Calculations on O-site F adjacent to a missing O atom in m-HfO2 (on the O site with 4 Hf neighbours at a mean 2.20 Å and the O site with 3 Hf neighbours at a mean 2.08 Å, net spin 0 μB at charge -1 and 1 μB at charge -2) with HISS (remark: a lower electronic state was found; such barriers missed their lab check, and real ones can be far lower) yield an electron capture barrier E_b (classical, CCD, initial charge state q = -1) of 0.12 eV.